Formula & Symmetry & System & Functional & Remark & ²⁹Si Fermi contact term [MHz] & Anisotropic HF interaction constant b for ²⁹Si (defined by A∥ = a + 2b) [MHz] \\
\hline
4H-SiC & P6$_3$mc, no. 186 & antisite silicon on the carbon sublattice adjacent to a nitrogen substitutional on carbon, 4H polytype, charge 0, spin 1/2, on the hexagonal site of C and the quasi-cubic site of C, about Cs symmetry, nucleus: Si with 4 C at 1.88 Å, 4.92 Å from the atom with the most spin & PBEsol on HSE06 geometries & this charge is never the stable one; the isotropic part lacks core polarization & -40.4 & 0.01 \\